Calculated properties

* Y₂O₃, (100)-oriented film, ~11 Å thick, outermost O replaced by Se: GGA-PBEsol electron affinity 3.5 eV
* rhombohedral Sb₂SSeTe (R3m), 2D sheet, 2 monolayers: HSE03 calculated direct gap Eg,dir 0.900 eV
* monoclinic TaNbN (Cm), V_{N}× center (site 2 of 2), 27-atom cell, μi = μi(pure element): GGA-PBE defect formation enthalpy ΔHf 3.5 eV
* Sc2InAl2N5 (Cm): PET-OMAD-S+D3(BJ) (machine-learned potential) bulk modulus B0 203 GPa